Computed values

According to derived from HSE06, and from the study of doping limits (r²SCAN+rVV10, against HSE06's band edges), InLaSrSeS₃ [Pmc2₁, orthorhombic] has a span between the two doping limits of 0.62 eV.
At the derived from HSE06, and from the study of doping limits (r²SCAN+rVV10, against HSE06's band edges) level, Na2MgSnS4 [P2/m] shows a span between the two doping limits of 1.35 eV.
According to derived from HSE06+D3, and from the study of doping limits (r²SCAN, against HSE06's band edges), Li2CdSiTe4 [Pmn21] has a span between the two doping limits of 0.74 eV.
According to derived from HSE06, and from the study of doping limits (r²SCAN, against HSE06's band edges), Li₅K₂₇Si₃₂ [P1, triclinic] has a span between the two doping limits of 0.80 eV.
At the derived from HSE06, and from the study of doping limits (r²SCAN, against HSE06's band edges) level, Ga₂Ge₂S₅ [Pna2₁, orthorhombic] shows a span between the two doping limits of 0.84 eV.
At the derived from HSE06, and from the study of doping limits (r²SCAN, against HSE06's band edges) level, rhombohedral Zn₂GeO₄ shows a span between the two doping limits of 3.52 eV.
At the derived from HSE06, and from the study of doping limits (r²SCAN+rVV10, against HSE06's band edges) level, In₂BeMg₅Li₂Te₁₀ [P1, triclinic] shows a span between the two doping limits of 0.65 eV.
According to derived from HSE06, and from the study of doping limits (r²SCAN, against HSE06's band edges), Al₃Ga₃Cu₂TeS₉ [P1, triclinic] has a span between the two doping limits of 0.83 eV.
At the derived from HSE06, and from the study of doping limits (r²SCAN+rVV10, against HSE06's band edges) level, CdTeI₆ [R3, rhombohedral] shows a span between the two doping limits of 0.84 eV.
According to derived from HSE06, and from the study of doping limits (r²SCAN, against HSE06's band edges), Al₅BeZn₅Mg₄Li₄NaTe₂₀ [I4̄, tetragonal] has a span between the two doping limits of 0.58 eV.
At the derived from HSE06, and from the study of doping limits (r²SCAN+rVV10, against HSE06's band edges) level, LiK₃Si₄ [P2₁3, cubic] shows a span between the two doping limits of 0.70 eV.
According to derived from HSE06, and from the study of doping limits (r²SCAN, against HSE06's band edges), Al₄HgMg₉Se₁₆ [C2, monoclinic] has a span between the two doping limits of 0.64 eV.
At the derived from HSE06, and from the study of doping limits (r²SCAN, against HSE06's band edges) level, ZnAl2SnP4 [I-42m] shows a span between the two doping limits of 0.99 eV.
At the derived from HSE06, and from the study of doping limits (r²SCAN, against HSE06's band edges) level, SrKSiTe₃ [C2/m, monoclinic] shows a span between the two doping limits of 0.73 eV.
At the derived from HSE06, and from the study of doping limits (r²SCAN+rVV10, against HSE06's band edges) level, Mg₄TeSe₃ [R3m, rhombohedral] shows a span between the two doping limits of 3.15 eV.
At the derived from HSE06, and from the study of doping limits (r²SCAN+rVV10, against HSE06's band edges) level, Al₂GaSb₃ [Cc, monoclinic] shows a span between the two doping limits of 2.07 eV.
According to derived from HSE06, and from the study of doping limits (r²SCAN, against HSE06's band edges), MgGa2GeP4 [Pmn21] has a span between the two doping limits of 0.66 eV.
According to derived from HSE06, and from the study of doping limits (r²SCAN+rVV10, against HSE06's band edges), Ga₃InSe₅ [P1, triclinic] has a span between the two doping limits of 0.75 eV.
According to derived from HSE06, and from the study of doping limits (r²SCAN, against HSE06's band edges), Mg₂Li₁₁N₅ [P6₃/mmc, hexagonal] has a span between the two doping limits of -0.01 eV.
At the derived from HSE06, and from the study of doping limits (r²SCAN+rVV10, against HSE06's band edges) level, MgLi₂SiTe₄ [I4̄2m, tetragonal] shows a span between the two doping limits of 0.64 eV.
At the derived from HSE06, and from the study of doping limits (r²SCAN, against HSE06's band edges) level, TaZn₂Ag₃O₆ [C2/m, monoclinic] shows a span between the two doping limits of 0.98 eV.
According to derived from HSE06, and from the study of doping limits (r²SCAN+rVV10, against HSE06's band edges), AlZnPSe [R3m, rhombohedral] has a span between the two doping limits of 1.10 eV.
At the derived from HSE06, and from the study of doping limits (r²SCAN+rVV10, against HSE06's band edges) level, Li6ZnGeSi2Te2Se8 [P21] shows a span between the two doping limits of 0.37 eV.
According to derived from HSE06, and from the study of doping limits (r²SCAN, against HSE06's band edges), AgMg4GaS6 [P3] has a span between the two doping limits of 1.54 eV.
At the derived from HSE06, and from the study of doping limits (r²SCAN+rVV10, against HSE06's band edges) level, InZnY₃CaSe₈ [Pmc2₁, orthorhombic] shows a span between the two doping limits of 0.77 eV.
According to derived from HSE06, and from the study of doping limits (r²SCAN+rVV10, against HSE06's band edges), SiAs₄Se₈ [F4̄3m, cubic] has a span between the two doping limits of 0.74 eV.
At the derived from HSE06, and from the study of doping limits (r²SCAN, against HSE06's band edges) level, Zn3WN4 [Pmn21] shows a span between the two doping limits of 2.41 eV.
According to derived from HSE06, and from the study of doping limits (r²SCAN, against HSE06's band edges), LiMg14InSeS15 [P2/m] has a span between the two doping limits of 0.64 eV.
At the derived from HSE06, and from the study of doping limits (r²SCAN, against HSE06's band edges) level, CuHo₃SiSe₇ [P6₃, hexagonal] shows a span between the two doping limits of 1.26 eV.
According to derived from HSE06, and from the study of doping limits (r²SCAN+rVV10, against HSE06's band edges), Sc(SH)S [P3m1] has a span between the two doping limits of 0.71 eV.
At the derived from HSE06, and from the study of doping limits (r²SCAN, against HSE06's band edges) level, MgCdPtO4 [Imma] shows a span between the two doping limits of 1.36 eV.
According to derived from HSE06, and from the study of doping limits (r²SCAN+rVV10, against HSE06's band edges), GaRbGe₄Se₁₀ [P1̄, triclinic] has a span between the two doping limits of 1.15 eV.